r2SCAN predicts that a neutral Mg vacancy in MgHgSe2 [I-42d] has a change in net magnetic moment per vacancy of 0.00 μ_B.

r2SCAN+U gives a neutral vacancy on the O sublattice in zinc-blende CoO a change in net magnetic moment per vacancy of 0.00 μ_B.

r2SCAN+rVV10 gives a neutral vacancy on the O sublattice in scheelite-type KO4Re a change in net magnetic moment per vacancy of 0.00 μ_B.

r2SCAN+rVV10 predicts that a neutral vacancy on the La sublattice in AgLaSb2 [P4/nmm] has a change in net magnetic moment per vacancy of 0.00 μ_B.